Simulation summary

compound; case; method; remark; ¹⁷O quadrupole coupling C_Q (eQV_zz/h) [MHz]
amorphous multicomponent oxide with In, Ga and Zn cations in a mole ratio of 3:1:1; "O atom (bonded to 1 In and 2 Ga; 2.94 Å from the defect) at an O vacancy holding one H (charge +1; as H on metal; the missing O was bonded to 2 In, 1 Ga and 1 Zn; nearest metals Ga at 1.8 Å, Zn at 2.3 Å, In at 2.6 Å, In at 2.9 Å and In at 3.1 Å)"; LAK on r2SCAN geometries; "such values missed their lab check; a learned potential made the glass"; 4.82